When KCu3Zr2O6 (C2/m) is calculated with HSEsol, the computed min. direct gap is 3.59 eV, the computed electronic band gap E_g with SOC included is 3.55 eV, the density is 4.88 g cm⁻³ and the decomposition energy (negative if stable) is 48 meV per atom. When the (0001) facet of Se2 Tl1 Y1 (P63/mmc, #194) is calculated with r2SCAN+rVV10, the ionization potential (semilocal DFT) is 3.85 eV and the semilocal EA is 2.46 eV.